We ran DFT (PBEsol) on orthorhombic Ga3AlPAs3 (Pmm2) (-0.75% axial strain in the [010] direction) and found that its E_strained − E_unstrained is 0.457 meV per atom and its uniaxial stress (tension positive) is -0.889 GPa. When Rh2Ni3 (Immm) (-1% biaxial strain in the (100) plane) is calculated with DFT (PBEsol), the volume per atom is 11.6 A^3/atom. When tetragonal Rb2TiBr4Cl2 (I4/mmm) is calculated with DFT (PBEsol), the highest Γ-point phonon frequency of the simulation cell is 342.4 cm^-1 and the enthalpy of mixing ΔH_mix from the Fm-3m end members Rb2TiBr6 and Rb2TiCl6 is 2.102 meV per atom. When orthorhombic Au2GeSSe2 (Imm2) is calculated with hybrid DFT (HSE06), the volume per atom is 24.1 A^3/atom. We ran DFT (PBEsol) on LaPdZn2Al (Imm2) and found that its B0 is 88 GPa. When ZrTi (P4/mmm) is calculated with DFT (r2SCAN), the volume per atom is 20.3 A^3/atom. When trigonal CdGe2SeTe2 (P3m1) is calculated with r²SCAN+rVV10, the mass density is 6.364 g cm⁻³, the mean nearest-neighbor separation is 2.809 Å, the unit cell dimension a is 4.165 Å, the c-axis length is 10.28 Å and the mean distance d_avg of the 3 nearest atoms from the Cd site is 2.705 Å. When hexagonal ScPdSi (P-62m) is calculated with MACE-MPA-0 (machine-learned potential), the volume per atom is 16.6 A^3/atom.